PBEsol run on TaTiCN (space group P4/mmm), Sb substituting for Ti, 1 in 8 (remark: doubtful: it includes the strain energy of another functional's geometry) finished: substitution energy = 7.57 eV
PBEsol run on tetragonal Zr3Si5C8 (space group P-4, no. 81), Al-for-Si substitution (Al_Si) (site 4 of 4), substituted fraction x = 1/10 (remark: doubtful: it includes the strain energy of another functional's geometry) finished: substitution energy = 0.16 eV
r2SCAN run on trigonal Ni2SeS (space group P3m1, no. 156), P-for-S substitution (P_S), substituted fraction x = 1/9 (remark: doubtful: it includes the strain energy of another functional's geometry) finished: substitution energy = -0.02 eV
LDA run on orthorhombic MoTi2Si6 (space group C222, no. 21), W-for-Mo substitution (W_Mo), substituted fraction x = 1/4 (remark: doubtful: it includes the strain energy of another functional's geometry) finished: substitution energy = 0.38 eV
r2SCAN run on rhombohedral IrRu5 (space group R32, no. 155), Cu-for-Ir substitution (Cu_Ir), substituted fraction x = 1/4 finished: substitution energy = 1.25 eV
r²SCAN+D3(BJ) run on orthorhombic ZnMgO2 (space group I2_12_12_1, no. 24), Al-for-Zn substitution (Al_Zn), biaxial ε_∥ = -1% on (100), doping level 1/8 (remark: doubtful: it includes the strain energy of another functional's geometry) finished: substitution energy = -2.21 eV
AM05 run on monoclinic SnSi2N4 (space group P2_1/m, no. 11), B-for-Si substitution (B_Si) (site 2 of 2), substituted fraction x = 1/8 (remark: doubtful: it includes the strain energy of another functional's geometry) finished: substitution energy = 3.07 eV
MACE-MPA-0 (machine-learned potential) run on rhombohedral Zr2CN (space group R-3m, no. 166), S-for-N substitution (S_N), substituted fraction x = 1/7 finished: substitution energy = 1.11 eV